Computed values

CsRbNaAs (space group P63mc, No. 186) was studied in r2SCAN, where its E_mix (ref. Rb2NaAs and Cs2NaAs, both P63/mmc) equals 6.789 meV/atom.